Computed values

DFT (r2SCAN) run on Ca3MgIn3 intermetallic in No. 12 finished: Fermi-level DOS projected onto Ca 3d orbitals (per eV per Ca atom) = 0.48, Fermi-level DOS projected onto In 5s orbitals (per eV per In atom) = 0.033, Fermi-level DOS projected onto In 5p orbitals (per eV per In atom) = 0.89
DFT (r2SCAN) run on HfFeRhAl intermetallic in No. 216 finished: cohesive energy per atom with spin-orbit coupling (SOC) = 5.54 eV/atom
DFT (r2SCAN) run on Y2TaRu5Si2 (yttrium tantalum ruthenium silicide) in No. 127 finished: nearest-neighbour bond length d(Ru–Si) = 2.38 angstrom, nearest-neighbour bond length d(Ta–Ru) = 2.72 angstrom, nearest-neighbour bond length d(Y–Si) = 2.85 angstrom
DFT (r2SCAN) run on YPd2Zn2 intermetallic in No. 11 finished: mean atomic volume = 17.7 Å³/atom